## intermetallic LaPdAgSn$_2$ (100) surface in No. 129, 4.6-Å-thick slab
DFT (PBEsol) results
density of states within about 0.2 eV of the Fermi level: 0.746 states/eV per atom

## intermetallic PdNi$_5$ in No. 189
PBEsol+SOC results
density of states within about 0.2 eV of the Fermi level: 1.968 states/eV per atom
largest spin moment on one atom: 0.675 μB
largest orbital moment on one atom, in size: 0.057 μB

## yttrium palladium boride Y$_2$Pd$_6$B in No. 166
DFT (r2SCAN) results
density of states within about 0.2 eV of the Fermi level: 0.391 states/eV per atom

## intermetallic YHfPt$_4$Ga$_2$ (11-20) surface in No. 187, 10.7-Å-thick slab
r²SCAN+SOC results
density of states within about 0.2 eV of the Fermi level: 0.563 states/eV per atom

## Co5Ni2 in C2/m
DFT (PBEsol) results
density of states within about 0.2 eV of the Fermi level: 0.991 states/eV per atom
spin polarisation near the Fermi level: -69.56 %
shear modulus (Hill average): 120.0 GPa
Young's modulus (Hill average): 308.6 GPa
largest spin moment on one atom: 1.675 μB
Poisson's ratio (Hill average): 0.286

## YSc2Te4, (001) film, about 13 Å thick (on the ordered crystal's own axes)
v2-sregTM results
density of states within about 0.2 eV of the Fermi level: 0.556 states/eV per atom

## Ca2Ni2Ge in C2/c
DFT (LDA) results
density of states within about 0.2 eV of the Fermi level: 0.572 states/eV per atom

## iron zirconium silicide Fe$_2$Zr$_3$Si$_4$, (010)-oriented film, ~8 Å thick, indexed on the ordered crystal's axes, outermost Fe replaced by Mn
DFT (r2SCAN) results
density of states within about 0.2 eV of the Fermi level: 0.481 states/eV per atom
spin polarisation near the Fermi level: -2.69 %
largest spin moment on one atom: 3.831 μB

## TiTa2Ru5Al2 in P4/mmm, (110) surface, 8.7 Å film
rev-vdW-DF2 results
density of states within about 0.2 eV of the Fermi level: 0.695 states/eV per atom

## intermetallic SrLaIr$_2$Ga$_2$ (11-20) surface in No. 164, 4.3-Å-thick slab
HSEsol results
remark: doubtful
density of states within about 0.2 eV of the Fermi level: 0.537 states/eV per atom

## ErFe2B2 in No. 139
DFT (PBEsol) results
remark: doubtful
density of states within about 0.2 eV of the Fermi level: 1.732 states/eV per atom

## intermetallic Cu$_8$Sn (001) surface in No. 139, 5.6-Å-thick slab
DFT (PBEsol) results
density of states within about 0.2 eV of the Fermi level: 0.380 states/eV per atom